Simulation summary

DFT (r2SCAN) gives the L12 Al3Sc(111) / C11b MoSi2(110) junction (listed from the bottom up, matched at 4:7 surface cells, strained by up to 1.8%, each crystal's close-packed rows turned from the last one's by 10°) (remark: an idealized interface) a net Bader charge per unit area on the bottom Al3Sc layer of 6.0 e/nm² and a net charge per unit area of the upper MoSi2 from Bader analysis of -6.0 e/nm².